formula & case & method & remark & result \\
\hline
amorphous 2:3:1 indium-gallium-zinc oxide & O atom (bonded to 2 Ga and 1 Zn; 2.74 Å from the defect) at an O vacancy with one H 3.0 Å away (charge -1; as H on metal; the missing O was bonded to 2 Ga and 1 Zn; the metals nearest to the vacant site are Zn at 1.8 Å, In at 2.0 Å, In at 2.5 Å, Ga at 3.3 Å and Ga at 3.5 Å) & HSE06 on r2SCAN geometries & such values missed their lab check; a learned potential made the glass; metals trap two of the electrons, and in HSE06 such forms are almost never as stable as charge +1; includes a lasting rearrangement of the glass & quadrupole coupling C_Q of ¹⁷O 4.89 MHz \\
Ga-Zn-O in the amorphous phase (Ga:Zn at. ratio 5:1) & O atom (bonded to 3 Ga and 1 Zn at 1.88 to 2.28 Å), quenched, defect-free, sample ID 5 & LAK on r2SCAN geometries & such values missed their lab check; a learned potential made the glass; the sign means little, as η is near 1 & quadrupole coupling C_Q of ¹⁷O 3.02 MHz \\
amorphous Ga2O3 & O atom (bonded to 3 Ga; 3.57 Å from the defect) at an O vacancy (charge +2; the missing O was bonded to 3 Ga; nearest metals Ga at 1.6 Å, Ga at 2.5 Å, Ga at 2.7 Å, Ga at 3.2 Å and Ga at 3.3 Å) & LAK on r2SCAN geometries & such values missed their lab check; a learned potential made the glass & quadrupole coupling C_Q of ¹⁷O 6.29 MHz \\
In-Ga-O in the amorphous phase (In:Ga at. ratio 1:2) & O atom (bonded to 3 In and 1 Ga; 2.60 Å from the defect) at an O vacancy holding one H (charge -1; as H on metal; the missing O was bonded to 1 In and 2 Ga; nearest metals Ga at 1.8 Å, In at 2.1 Å, Ga at 2.4 Å, In at 3.0 Å and Ga at 3.6 Å) & HSE06 on r2SCAN geometries & such values missed their lab check; a learned potential made the glass; it may ionize in a larger cell; metals trap two of the electrons, and in HSE06 such forms are almost never as stable as charge +1 & quadrupole coupling C_Q of ¹⁷O 2.96 MHz \\
amorphous In-Ga-Zn oxide (In:Ga:Zn = 1:4:1) & O atom (bonded to 1 In, 2 Ga and 1 Zn; 2.96 Å from the defect) at an O vacancy holding one H (charge -1; as H on metal; the missing O was bonded to 3 Ga; nearest metals Ga at 1.7 Å, Ga at 1.7 Å, Ga at 1.7 Å, Ga at 3.5 Å and Ga at 3.7 Å) & HSE06 on r2SCAN geometries & such values missed their lab check; a learned potential made the glass; metals trap two of the electrons, and in HSE06 such forms are almost never as stable as charge +1 & quadrupole coupling C_Q of ¹⁷O 2.35 MHz \\
Ga-Zn-O in the amorphous phase (Ga:Zn at. ratio 2:1) & O atom (bonded to 3 Ga; 3.07 Å from the defect) at interstitial H (charge -1; as a hydroxyl; nearest metals Ga at 2.4 Å, Zn at 2.7 Å, Ga at 2.7 Å, Ga at 3.0 Å and Zn at 3.1 Å) & LAK on r2SCAN geometries & such values missed their lab check; a learned potential made the glass; metals trap two of the electrons & quadrupole coupling C_Q of ¹⁷O 3.77 MHz \\
In-Ga-O in the amorphous phase (In:Ga at. ratio 1:1) & O atom (bonded to 2 In and 2 Ga at 1.94 to 2.24 Å), quenched, defect-free, sample ID 5 & r2SCAN with semicore states & such values missed their lab check; a learned potential made the glass & quadrupole coupling C_Q of ¹⁷O 3.39 MHz \\
amorphous In-Zn oxide (In:Zn = 1:2) & O atom (neighbours Zn at 1.87 Å (which has 3 O), Zn at 1.99 Å (4 O), Zn at 2.00 Å (4 O), Zn at 2.03 Å (4 O); 2.8 Å from the defect) at an O vacancy (charge +2; the missing O was bonded to 1 In and 3 Zn; nearest metals Zn at 1.6 Å, Zn at 2.2 Å, Zn at 2.2 Å, In at 3.2 Å and In at 3.3 Å) & LAK on r2SCAN geometries & such values missed their lab check; a learned potential made the glass; includes a lasting rearrangement of the glass & quadrupole coupling C_Q of ¹⁷O 2.24 MHz; field-gradient asymmetry η 0.25 \\
amorphous In-Ga-Zn oxide (In:Ga:Zn = 3:2:1) & O atom (bonded to 3 In and 1 Zn; 2.49 Å from the defect) at an O vacancy (charge 0; the missing O was bonded to 4 In; nearest metals In at 1.7 Å, In at 2.1 Å, In at 2.1 Å, In at 2.3 Å and Ga at 3.3 Å) & LAK on r2SCAN geometries & such values missed their lab check; a learned potential made the glass & quadrupole coupling C_Q of ¹⁷O 3.89 MHz \\
amorphous In-Ga-Zn oxide (In:Ga:Zn = 10:1:1) & O atom (bonded to 3 In and 1 Ga; to 2 In and 1 Ga without the defect; 2.43 Å from the defect) at interstitial H (charge -1; as H on metal; nearest metals Zn at 1.9 Å, Ga at 2.0 Å, In at 2.1 Å, In at 3.1 Å and In at 3.1 Å) & HSE06 on r2SCAN geometries & such values missed their lab check; a learned potential made the glass; usually not the lowest form at this charge & quadrupole coupling C_Q of ¹⁷O 2.26 MHz \\
amorphous 4:1:1 indium-gallium-zinc oxide & O atom (bonded to 1 In, 1 Ga and 1 Zn; 3.33 Å from the defect) at an O vacancy holding one H (charge -1; as H on metal; the missing O was bonded to 2 In, 1 Ga and 1 Zn; nearest metals Zn at 2.0 Å, In at 2.2 Å, In at 2.3 Å, Ga at 2.5 Å and Ga at 3.3 Å) & r2SCAN & such values missed their lab check; a learned potential made the glass; it may ionize in a larger cell; metals trap two of the electrons, and in HSE06 such forms are almost never as stable as charge +1 & quadrupole coupling C_Q of ¹⁷O 5.15 MHz; field-gradient asymmetry η 0.50 \\
amorphous InGaZnO4 with a low mass density of 5.24 g cm⁻³ & O atom (bonded to 1 In and 2 Ga; 3.73 Å from the defect) at an O vacancy with one H 3.7 Å away (charge -1; as H on metal; the missing O was bonded to 1 In and 2 Zn; the metals nearest to the vacant site are In at 1.7 Å, Zn at 1.8 Å, Zn at 1.9 Å, Zn at 2.5 Å and Zn at 3.2 Å) & HSE06 on r2SCAN geometries & such values missed their lab check; a learned potential made the glass; metals trap two of the electrons, and in HSE06 such forms are almost never as stable as charge +1 & quadrupole coupling C_Q of ¹⁷O -5.20 MHz \\
In-Zn-O in the amorphous phase (In:Zn at. ratio 2:1) & O atom (bonded to 3 In; 2.91 Å from the defect) at interstitial H (charge -1; as H on metal; nearest metals Zn at 1.7 Å, In at 1.9 Å, In at 2.7 Å, In at 3.1 Å and In at 3.2 Å) & HSE06 on r2SCAN geometries & such values missed their lab check; a learned potential made the glass; usually not the lowest form at this charge & quadrupole coupling C_Q of ¹⁷O 4.52 MHz \\
Ga-Zn-O in the amorphous phase (Ga:Zn at. ratio 1:5) & O atom (bonded to 4 Zn; 3.20 Å from the defect) at an O vacancy holding one H (charge +1; as H on metal; the missing O was bonded to 4 Zn; nearest metals Zn at 1.6 Å, Zn at 2.0 Å, Zn at 2.1 Å, Zn at 2.9 Å and Zn at 3.5 Å) & LAK on r2SCAN geometries & such values missed their lab check; a learned potential made the glass & quadrupole coupling C_Q of ¹⁷O 1.31 MHz \\
Ga-Zn-O in the amorphous phase (Ga:Zn at. ratio 1:1) & O atom (bonded to 1 Ga and 2 Zn; 3.83 Å from the defect) at interstitial H (charge +1; as a hydroxyl; nearest metals Zn at 2.5 Å, Ga at 2.5 Å, Zn at 2.5 Å, Zn at 2.6 Å and Ga at 2.8 Å) & r2SCAN & such values missed their lab check; a learned potential made the glass; includes a lasting rearrangement of the glass & quadrupole coupling C_Q of ¹⁷O 5.07 MHz; field-gradient asymmetry η 0.78 \\
amorphous 2:1:2 indium-gallium-zinc oxide & O atom (bonded to 1 In, 1 Ga and 2 Zn at 1.87 to 2.26 Å), quenched, defect-free, sample ID 7 & r2SCAN with semicore states & such values missed their lab check; a learned potential made the glass & quadrupole coupling C_Q of ¹⁷O 1.70 MHz \\
amorphous In-Ga-Zn oxide (In:Ga:Zn = 1:2:1) & O atom (of a hydroxyl; neighbours Ga at 1.96 Å (which has 5 O), Zn at 2.06 Å (3 O); H at 0.969 Å; 0.97 Å from the defect) at interstitial H (charge -1; as a hydroxyl; nearest metals Zn at 2.5 Å, Ga at 2.5 Å, Ga at 2.6 Å, Zn at 2.9 Å and Ga at 3.1 Å) & r2SCAN & such values missed their lab check; a learned potential made the glass; it may ionize in a larger cell; metals trap two of the electrons, and in HSE06 such forms are almost never as stable as charge +1; includes a lasting rearrangement of the glass; the sign means little, as η is near 1 & quadrupole coupling C_Q of ¹⁷O -6.13 MHz; field-gradient asymmetry η 0.93 \\
amorphous In-Ga oxide (In:Ga = 1:5) & O atom (bonded to 1 In and 2 Ga; 3.36 Å from the defect) at interstitial H (charge -1; as H on metal; nearest metals Ga at 1.5 Å, Ga at 3.0 Å, Ga at 3.0 Å, Ga at 3.2 Å and Ga at 3.3 Å) & r2SCAN & such values missed their lab check; a learned potential made the glass; usually not the lowest form at this charge & quadrupole coupling C_Q of ¹⁷O 5.19 MHz; field-gradient asymmetry η 0.71 \\
amorphous In-Ga oxide (In:Ga = 2:1) & O atom (bonded to 2 In and 1 Ga; 3.39 Å from the defect) at an O vacancy (charge +2; the missing O was bonded to 2 In and 1 Ga; nearest metals Ga at 1.9 Å, In at 2.5 Å, In at 2.8 Å, In at 3.2 Å and In at 3.6 Å) & HSE06 on r2SCAN geometries & such values missed their lab check; a learned potential made the glass; includes a lasting rearrangement of the glass & quadrupole coupling C_Q of ¹⁷O 5.45 MHz \\
amorphous 2:1:3 indium-gallium-zinc oxide & O atom (bonded to 2 Ga and 1 Zn; 3.64 Å from the defect) at interstitial H (charge -1; as H on metal; nearest metals Zn at 1.6 Å, In at 1.9 Å, Zn at 2.4 Å, Zn at 2.5 Å and Ga at 2.9 Å) & HSE06 on r2SCAN geometries & such values missed their lab check; a learned potential made the glass; usually not the lowest form at this charge & quadrupole coupling C_Q of ¹⁷O 5.57 MHz \\
In-Zn-O in the amorphous phase (In:Zn at. ratio 1:5) & O atom (bonded to 4 Zn; 3.68 Å from the defect) at interstitial H (charge +1; as a hydroxyl; nearest metals Zn at 2.2 Å, Zn at 2.4 Å, Zn at 2.5 Å, Zn at 2.6 Å and Zn at 3.0 Å) & HSE06 on r2SCAN geometries & such values missed their lab check; a learned potential made the glass; includes a lasting rearrangement of the glass & quadrupole coupling C_Q of ¹⁷O 4.33 MHz \\
amorphous 3:1:1 indium-gallium-zinc oxide & O atom (bonded to 1 In, 1 Ga and 1 Zn; 3.72 Å from the defect) at an O vacancy with one H 3.6 Å away (charge -1; as H on metal; the missing O was bonded to 2 In and 1 Zn; the metals nearest to the vacant site are In at 1.6 Å, In at 2.1 Å, In at 2.2 Å, Zn at 2.6 Å and Zn at 3.1 Å) & LAK on r2SCAN geometries & such values missed their lab check; a learned potential made the glass; it may ionize in a larger cell; metals trap two of the electrons, and in HSE06 such forms are almost never as stable as charge +1 & quadrupole coupling C_Q of ¹⁷O 3.93 MHz \\
amorphous 3:1:2 indium-gallium-zinc oxide & O atom (bonded to 3 In and 1 Zn; 3.06 Å from the defect) at interstitial H (charge -1; as H on metal; nearest metals Zn at 1.7 Å, In at 1.8 Å, In at 2.8 Å, In at 2.8 Å and Ga at 3.4 Å) & LAK on r2SCAN geometries & such values missed their lab check; a learned potential made the glass; usually not the lowest form at this charge; the sign means little, as η is near 1 & quadrupole coupling C_Q of ¹⁷O -1.65 MHz \\